cubic RhGa (P2$_1$3), biaxial ε$_∥$ = +1%, (001) plane by LDA -> computed energy band gap 0.00 eV
rhombohedral Co$_4$P$_4$Se$_3$S (R3), biaxial ε$_∥$ = +3%, (11-20) plane by PBEsol -> average volume per atom 14.4 Å3/atom
C6H14N2 (P21/c), +0.75% biaxial strain in the (001) plane by TM -> computed energy band gap 4.43 eV
TcBa2Se4 (I4/mmm), -1.2% isotropic strain within the (100) plane by PBEsol -> average volume per atom 26.7 Å3/atom
tetragonal GeSi$_5$C$_6$ (P-4m2) by r2SCAN -> bulk modulus 221 GPa
tetragonal SrZn$_3$Ga (I4mm), biaxial ε$_∥$ = +1.5%, (110) plane by LDA -> density of states within about 0.2 eV of the Fermi energy 0.462 states/eV per atom
SrAl2S4 (I422) by HSE06 -> crystallographic density D$_x$ 2.706 g cm⁻³, avg. NN distance r$_{NN}$ 2.387 angstrom, a 7.500 angstrom, lattice parameter c 5.887 angstrom, average Sr-site bond length (8 nearest neighbors) 3.176 angstrom
A15 V$_3$Pd, shear strain of +3.6% between the [110] and [001] directions by r2SCAN -> density of states within about 0.2 eV of the Fermi energy 1.490 states/eV per atom, energy difference ΔE with respect to the unstrained lattice 3.740 meV per atom, stress in shear 2.490 GPa